We ran PBE0-D3(BJ) on the gas-phase reaction GaMe2(nPr) → GaHMe2 + propene (remark: the same calculation in ωB97M-V missed its lab check) and found that its activation enthalpy at 298 K (one step) is 131.8 kJ/mol and its activation entropy at 298 K and 1 bar (one step) is -23 J/(mol K).

When the gas-phase dissociative electron attachment e⁻ + SiPhCl3 → SiCl3 + Ph⁻ is calculated with ωB97M-V//ωB97X-D3(BJ) (remark: not checked against measurements), the thermochemical threshold energy at 0 K is 3.33 eV.

When Ir on Mo's site in free-standing monolayer 2H-MoSe2 is calculated with rev-vdW-DF2 (remark: such values missed their lab check), the transition level above valence band (+2/+1) is -0.44 eV, the transition level below conduction band (+2/+1) is 1.94 eV, the transition level relative to the vacuum level (+2/+1) is -5.98 eV, the transition level above valence band (+1/0) is 0.57 eV, the transition level below conduction band (+1/0) is 0.92 eV and the transition level relative to the vacuum level (+1/0) is -4.96 eV.

We ran HSE06 on r²SCAN+rVV10 geometries on tetragonal (P42/nmc) ZrO2 with Be on 3.12% of the cation sites and compensating vacancies on 1.56% of the O sites (clamped to the polar phase's (001) plane at 0% biaxial strain, in its own lowest orientation, one quasi-random Zr31BeO63 cell) (remark: not checked against measurements; the tetragonal cell is distorted, and is tetragonal only on average) and found that its calculated band gap (counting any defect levels) is 5.60 eV.

When the etch step (*Ge)(*GeH)2GeH + H2O(g) + NH3(g) → (*Ge)(*GeH)2Ge(OH) + H2(g) + NH3(g) (H2O replacing H, with NH3 as the proton's relay) on hydrogen-terminated germanium (110) with one Ge-H bond per top-layer atom (simulation cell of 1.36 nm²) is calculated with HSE06-D3(BJ)//r²SCAN+rVV10 (remark: its k-points omit Γ, so the gap may be too wide), the calculated gap of the thin slab with its surface states (before the step) is 2.47 eV, the highest occupied level of the slab (before the step, relative to vacuum) is -5.15 eV, the lowest unoccupied level of the slab (before the step, relative to vacuum) is -2.68 eV, the calculated gap of the thin slab with its surface states (at the transition state) is 2.36 eV, the calculated gap of the thin slab with its surface states (after the step, with any gaseous product gone) is 2.47 eV and the highest occupied level of the slab (after the step, with any gaseous product gone, relative to vacuum) is -5.30 eV.

When an isolated system of one neutral cobalt atom and one neutral antimony atom (ΔE = E_pair − ΣE_atom, lowest electronic state identified) is calculated with scalar-relativistic CCSD(T) (remark: not checked against measurements), the interaction energy (0.3 Å apart) is 8611.1 eV, the interaction energy (0.6 Å apart) is 1118.7 eV, the interaction energy (0.9 Å apart) is 252.0 eV, the interaction energy (1 Å apart) is 161.0 eV, the interaction energy (1.1 Å apart) is 101.1 eV and the interaction energy (1.3 Å apart) is 40.98 eV.

We ran r²SCAN+rVV10 on a rutile TiO2 supercell (8 formula units) with 1 Zr substituting for Ti (film orientation: (110), biaxial strain: +2%, space group: Cm, No. 8) (remark: not checked against measurements; for one orientation of the dopants; its symmetry isn't settled) and found that its strain energy relative to the stress-free cell is 31.3 meV per formula unit and its mean in-plane stress (positive if tensile) is 7.2 GPa.

When slip by 1/6[-1-12] on (111) in TaC (Fm-3m) is calculated with DFT (r2SCAN) (remark: not checked against measurements), the unstable stacking fault energy (relaxed only along the normal) is 1685 mJ/m², the fraction of the slip at the energy's maximum (relaxed only along the normal) is 0.53, the greatest restoring stress (relaxed only along the normal) is 27.13 GPa and the fault energy after the whole slip (relaxed only along the normal) is 606 mJ/m².